r2SCAN+rVV10 predicts that a C atom (in a molecule with no bond to the surface; bonded to 3 H and C; one of 2 alike) of intact adsorbed 3-hexyne on α-cristobalite SiO2(101) surface with 4.9 single silanol groups per nm² (coverage 0.61 per nm²) has a bonded C–H distance of 1.09 angstrom, a bond length d(C-C) of 1.53 angstrom and a height above the topmost non-hydrogen atom of the adsorbate-free surface of 1.8 angstrom.